DFT results

Q: What does PET-OMat-S (machine-learned potential) give for the (11-20) surface of BaMg2Zn2Ge2 in R-3m (4.5 Å film)?
A: The surface energy is 0.5 J/m2.

Task: estimate the DFT-HSE06 result for HfNiGe (hafnium nickel germanide) in F-43m, no. 216.
Answer: computed widest gap near the Fermi level 0.725 eV and computed gap between filled and empty levels 0.725 eV

Q: What does DFT (LDA) give for a neutral Cs interstitial in Cs2AuMnBr6 in I4/mmm (30-atom cell)?
A: The net spin moment of the cell is 13 μB and the largest spin moment on one atom is 4.020 μB.

Q: What does PBEsol+U give for CsSmS2 in P63/mmc?
A: The density of states within about 0.4 eV of the Fermi level is 0.922 states/eV per atom, the spin polarisation near the Fermi level is 59.19 % and the largest spin moment on one atom is 5.241 μB.

Task: estimate the DFT-r2SCAN result for Hf<sub>4</sub>Ti<sub>2</sub>PdSb (hafnium titanium palladium antimonide) in Pm, no. 6.
Answer: density 11.12 g/cm³, mean distance to the nearest neighbour 2.699 Å, lattice constant a 5.324 Å, lattice constant b 5.428 Å, lattice constant c 5.360 Å and β of the conventional cell 90.20 °

Task: estimate the DFT-r2SCAN result for an iodine substitutional on bromine in hexagonal LaBr<sub>3</sub> (1/18 substitution).
Answer: lattice constant a 8.167 Å, lattice constant c 4.519 Å, mean distance from the doped site to its 11 nearest neighbours 3.614 Å and change in volume per atom 1.601 %

Q: What does OFR2 give for a zirconium substitutional on tantalum (next to 4 Mo and 10 Ta) in Ta-Mo compound Ta<sub>5</sub>Mo<sub>2</sub> in R-3m, no. 166 (20% Zr doping)?
A: The density of states within about 0.4 eV of the Fermi level is 1.018 states/eV per atom.

Q: What does HISS give for Ir substituting for Si in Ti5Si3 in P63/mcm (1 in 12)?
A: The density of states within about 0.4 eV of the Fermi level is 0.433 states/eV per atom.